First-principles data

Calculations on the reaction Ru(EtCp)2 → C14H17Ru* + H* (by C-H scission; Ru(EtCp)2 = bis(ethylcyclopentadienyl)ruthenium) at a full inhibitor layer of ethanol (bound by EtOH → C2H5O* + ½ H2; 5.7 per nm²), less one molecule per cell, on clean Ru(0001) surface (simulation cell cross-section 1.57 nm²) with rev-vdW-DF2//r2SCAN+rVV10 (remark: not checked against measurements; the inhibitors move aside, over an unknown barrier) yield a reaction energy (from the separated reactants to the adsorbed products) of 0.20 eV.